DFT results

With r2SCAN meta-GGA, we obtain for GaAl₃N₄ (P4̄m2) a mean lattice thermal conductivity at 300 K of 126.9 W/(m K), a lattice thermal conductivity across the c axis at 300 K of 151.8 W/(m K), a lattice thermal conductivity along the c axis at 300 K of 76.94 W/(m K) and a mean lattice thermal conductivity at 300 K with a single isotope of each element of 131.8 W/(m K). With DFT (PBEsol), we obtain for In₃PAs₂ (P3m1) (remark: doubtful) a mean lattice thermal conductivity at 300 K of 22.91 W/(m K), a lattice thermal conductivity across the c axis at 300 K of 23.25 W/(m K), a lattice thermal conductivity along the c axis at 300 K of 22.23 W/(m K) and a mean lattice thermal conductivity at 300 K with a single isotope of each element of 22.96 W/(m K).